DFT results

YRu3Si2 (P6/mmm, hexagonal) / r²SCAN (remark: the magnetic order is undecided) / magnetic moment per atom 0.16 μB/atom
2H-WS2 (P63/mmc) / r²SCAN+D4 / magnetic moment per atom 0.00 μB/atom
Li3Zn3Sb2As (Imm2, orthorhombic) / HSE / magnetic moment per atom 0.00 μB/atom
Li2BaHgSb2 (P3m1) / r²SCAN / magnetic moment per atom 0.00 μB/atom
ScZr2O5Br (P2_1/m, monoclinic) / r²SCAN+D4 / magnetic moment per atom 0.00 μB/atom
TiO(OH)2 (Pbam, orthorhombic) / r²SCAN / magnetic moment per atom 0.00 μB/atom
LiNbO3-type MgTiO3 (R3c, rhombohedral) / r²SCAN+rVV10 / magnetic moment per atom 0.00 μB/atom
NaMg2InS4 (Cmmm) / r²SCAN / magnetic moment per atom 0.00 μB/atom
TiRhAs (Pnma, orthorhombic) / r²SCAN+rVV10 / magnetic moment per atom 0.00 μB/atom
AgCu2PSe3S (Pmn2_1, orthorhombic) / r²SCAN / magnetic moment per atom 0.00 μB/atom
Cu2Sb (P4/nmm) / GGA-PBEsol / magnetic moment per atom 0.00 μB/atom
Ra2LaTaO6 (I4/m) / r²SCAN / magnetic moment per atom 0.00 μB/atom
Cu3Sb (Cmcm, orthorhombic) / GGA-PBEsol / magnetic moment per atom 0.00 μB/atom
Ca3BN3 (P4/mmm, tetragonal) / r²SCAN / magnetic moment per atom 0.00 μB/atom
Ta3Ru2Pt (Pmma, orthorhombic) / r²SCAN / magnetic moment per atom 0.00 μB/atom
RbIn2BrCl2 (Immm, orthorhombic) / optB86b-vdW / magnetic moment per atom 0.00 μB/atom
Tl2Mg(CO3)2 (R-3m) / HSE / magnetic moment per atom 0.00 μB/atom
SrBeO2 (Cmce, orthorhombic) / r²SCAN / magnetic moment per atom 0.00 μB/atom
ZnGa2SiP4 (Pmc2_1, orthorhombic) / r²SCAN+rVV10 / magnetic moment per atom 0.00 μB/atom
TaNi2TeSe (Pnma, orthorhombic) / r²SCAN+rVV10 / magnetic moment per atom 0.00 μB/atom
SrPtAs (P6_3/mmc, hexagonal) / r²SCAN / magnetic moment per atom 0.00 μB/atom
rocksalt LiH / vdW-DF-cx / magnetic moment per atom 0.00 μB/atom
CsPt2Se3 (R-3m, rhombohedral) / r²SCAN+rVV10 / magnetic moment per atom 0.00 μB/atom
Na2ZnSnO4 (P2/m) / r²SCAN / magnetic moment per atom 0.00 μB/atom
Y2MgPd2 (P4/mbm) / r²SCAN / magnetic moment per atom 0.00 μB/atom
ZnAl7 (Fm-3m, cubic) / r²SCAN / magnetic moment per atom 0.00 μB/atom
ThCl4 (I4_1/amd, tetragonal) / r²SCAN / magnetic moment per atom 0.00 μB/atom
Mg3Ag12Cd3Al2 (R32, rhombohedral) / r²SCAN / magnetic moment per atom 0.00 μB/atom
RbBaLuF6 (P312) / r²SCAN / magnetic moment per atom 0.00 μB/atom
YO(NO3) (Pmmn, orthorhombic) / r²SCAN+D4 / magnetic moment per atom 0.00 μB/atom
Li2La2Ge3 (Cmcm, orthorhombic) / r²SCAN+rVV10 / magnetic moment per atom 0.00 μB/atom
Li3Se (P63/m) / r²SCAN / magnetic moment per atom 0.00 μB/atom